First-principles data

Task: estimate the r2SCAN meta-GGA result for Sc2IrGa6 in Cmmm.
Answer: atomic volume 17 A^3/atom

Task: estimate the r2SCAN meta-GGA result for orthorhombic TiPd5Cu2 in #55.
Answer: reflectivity (450 nm) 63 %, reflectivity (550 nm) 67 %, reflectivity (633 nm) 68 % and reflectivity (650 nm) 68 %